Computed values

Task: estimate the r2SCAN+U result for Cu$_2$MnCl$_6$ (space group P2$_1$/c, #14).
Answer: shortest Cu–Cl distance 2.29 Å and shortest Mn–Cl distance 2.45 Å

Q: What does r2SCAN+U give for BaV13O18 (space group P-1)?
A: The shortest V–O distance is 1.95 Å and the shortest Ba–O distance is 2.91 Å.

Q: What does r2SCAN+rVV10 give for RaTlBi (space group P3m1)?
A: The shortest Tl–Bi distance is 3.18 Å and the shortest Ra–Tl distance is 3.54 Å.

Task: estimate the DFT-r2SCAN result for CoCu (space group P$\bar{3}$m1, #164).
Answer: distance between nearest cobalt atoms 2.46 Å and distance between nearest copper atoms 2.49 Å

Task: estimate the r2SCAN+U result for RaSrCu$_2$O$_4$ (space group P4/mmm, #123).
Answer: shortest Cu–O distance 1.98 Å, shortest Sr–O distance 2.60 Å and shortest Ra–O distance 2.84 Å

Task: estimate the r2SCAN+U result for Sr3Fe2MoO9 (space group P-3m1).
Answer: shortest Mo–O distance 1.91 Å, shortest Fe–O distance 1.92 Å and shortest Sr–O distance 2.72 Å

Task: estimate the DFT-r2SCAN result for Zr$_6$Cr$_7$ (space group C2/m, #12).
Answer: distance between nearest chromium atoms 2.56 Å, distance between nearest zirconium atoms 2.83 Å and shortest Zr–Cr distance 2.92 Å

Q: What does DFT-r2SCAN give for Hf3Fe (space group Immm)?
A: The shortest Hf–Fe distance is 2.62 Å.

Q: What does r2SCAN+rVV10 give for Na$_8$OI$_3$Br$_3$ (space group R$\bar{3}$m, #166)?
A: The shortest Na–O distance is 2.31 Å, the shortest Na–Br distance is 2.92 Å and the shortest Na–I distance is 3.11 Å.

Task: estimate the r2SCAN+U+rVV10 result for Rb$_3$Tl$_3$CuCl$_8$ (space group C2/m, #12).
Answer: shortest Cu–Cl distance 2.30 Å, shortest Tl–Cl distance 3.15 Å and shortest Rb–Cl distance 3.17 Å

Q: What does DFT-r2SCAN give for V$_6$GaSn (space group Pm$\bar{3}$, #200)?
A: The distance between nearest vanadium atoms is 2.40 Å, the shortest V–Ga distance is 2.74 Å and the shortest V–Sn distance is 2.77 Å.

Q: What does DFT-r2SCAN give for Sc3Mg3Pd2Pt (space group P-62m)?
A: The shortest Mg–Pt distance is 2.67 Å, the shortest Mg–Pd distance is 2.69 Å and the shortest Sc–Pt distance is 2.86 Å.

Task: estimate the DFT-r2SCAN result for Rb$_2$(NH$_3$)$_2$C$_2$ (space group C2/m, #12).
Answer: shortest N–H distance 1.03 Å, distance between nearest carbon atoms 1.26 Å and shortest Rb–N distance 3.12 Å

Q: What does r2SCAN+rVV10 give for MgScInTe$_3$ (space group Cmcm, #63)?
A: The shortest Mg–Te distance is 2.72 Å, the shortest Sc–Te distance is 2.98 Å and the shortest In–Te distance is 3.38 Å.

Q: What does r2SCAN+rVV10 give for Tl2SiTe3 (space group P-1)?
A: The shortest Si–Te distance is 2.47 Å and the shortest Tl–Te distance is 3.23 Å.

Q: What does DFT-r2SCAN give for Pd$_2$AsSe (space group P2$_1$/c, #14)?
A: The shortest Pd–As distance is 2.49 Å and the shortest Pd–Se distance is 2.53 Å.

Task: estimate the r2SCAN+U result for Ni$_2$CoTeO$_6$ (space group R3, #146).
Answer: shortest Te–O distance 1.92 Å, shortest Co–O distance 2.03 Å and shortest Ni–O distance 2.03 Å

Q: What does DFT-r2SCAN give for Sc$_2$Co$_2$Si$_2$C (space group C2/m, #12)?
A: The shortest Co–C distance is 1.74 Å, the shortest Co–Si distance is 2.24 Å and the shortest Sc–C distance is 2.42 Å.

Task: estimate the DFT-r2SCAN result for Ca$_3$CoGa$_3$Ge$_2$ (space group P$\bar{6}$2m, #189).
Answer: shortest Co–Ga distance 2.67 Å, shortest Ga–Ge distance 2.75 Å and shortest Ca–Co distance 2.91 Å

Task: estimate the r2SCAN+rVV10 result for FePdSe$_4$ (space group C2/m, #12).
Answer: shortest Fe–Se distance 2.43 Å and shortest Pd–Se distance 2.52 Å

Task: estimate the DFT-r2SCAN result for NaCd$_2$Zn$_2$P$_3$ (space group R$\bar{3}$m, #166).
Answer: shortest Zn–P distance 2.36 Å, shortest Cd–P distance 2.60 Å and shortest Na–P distance 3.08 Å

Q: What does DFT-r2SCAN give for TmPd2Ge (thulium palladium germanide) (space group Pnma)?
A: The shortest Pd–Ge distance is 2.50 Å and the shortest Tm–Ge distance is 2.95 Å.

Task: estimate the DFT-r2SCAN result for Na2OsO5(O2) (space group P21).
Answer: distance between nearest oxygen atoms 1.21 Å, shortest Os–O distance 1.73 Å and shortest Na–O distance 2.27 Å

Task: estimate the DFT-r2SCAN result for ScNi$_6$Ga$_6$ (space group Immm, #71).
Answer: shortest Ni–Ga distance 2.44 Å and shortest Sc–Ga distance 2.73 Å